Relaxed structures from a DFT study of the gas-phase oxidative addition Rh(C2H4)2(acac) + H2O → RhH(C2H4)2(acac)(OH); acac: acetylacetonate

They can include metastable forms and fragments. Learned potentials proposed many of the starting structures.

A free molecule (9 C, 17 H, 3 O and 1 Rh atoms, singlet), relaxed in ωB97X-D3(BJ):
30
pbc="F F F"
Rh 0.061 0.798 0.99
C -0.06 2.371 -0.503
H -1.084 2.738 -0.407
H 0.223 1.912 -1.455
C 0.907 2.779 0.397
H 1.969 2.66 0.164
H 0.644 3.469 1.203
C -0.243 -0.979 2.199
H -1.283 -0.894 2.524
H 0.017 -1.831 1.563
C 0.742 -0.251 2.84
H 0.478 0.409 3.671
H 1.795 -0.524 2.73
C 2.33 -1.599 -1.814
H 2.987 -0.803 -2.197
H 2.033 -2.256 -2.642
H 2.912 -2.176 -1.08
C 1.147 -0.965 -1.115
O 1.461 -0.199 -0.151
C -0.148 -1.27 -1.578
H -0.203 -1.955 -2.424
C -1.385 -0.797 -1.08
C -2.659 -1.267 -1.749
H -3.294 -1.763 -0.998
H -3.214 -0.39 -2.116
H -2.473 -1.957 -2.583
O -1.556 -0.002 -0.113
H 1.201 1.417 1.833
O -1.219 1.781 2.121
H -2.087 1.545 1.77
